DFT results

Formula	Space group	Method	g(EF) [per eV per atom]
MnCoSn4	I4/m	r²SCAN	0.22